Ti4Cr2C3N3 in P3m1 by HSE06 -> density of states within about 0.4 eV of the Fermi level 0.130 states/eV per atom, spin polarisation near the Fermi level -53.24 %, largest spin moment on one atom 2.548 μB
(110)-oriented Ti3FeIr2 surface in P4/mmm, thickness t = 4.1 Å by r2SCAN -> mean distance to the nearest neighbour 2.537 Å, distance between the film's outermost nuclei 2.442 Å, shortest distance between two atoms 2.401 Å
(100)-oriented CaRhSi surface in P4/nmm, thickness t = 14.3 Å by r2SCAN -> density of states within about 0.2 eV of the Fermi level 0.521 states/eV per atom
CaRh2Al2 in P4/mbm, (100) surface, 3.7 Å film by PBEsol+DMFT -> largest lasting moment of a d shell in the paramagnet 0.031 μB, largest instantaneous moment of a d shell 1.052 μB, mass enhancement of the quasiparticles 1.038